A surface Ir atom (bonded to 9 Ir, and to Br of the adsorbate; 1.2 Å below the adsorbate-free surface's top heavy atom; one of 4 alike) beside reacted SiBr4 (split into Br2Si (on Ir and O) and 2 × Br (on Ir)) on p(2×2)-O/Ir(111) (0.25 ML, fcc hollow) (surface concentration Γ = 0.98 nm⁻²) was studied in r²SCAN+rVV10 (remark: other products may be lower), where its shortest bond length Ir-Ir equals 2.65 Å, its longest bond length Ir-Ir equals 2.78 Å and its bond length Ir-Br (to the adsorbate) equals 2.62 Å.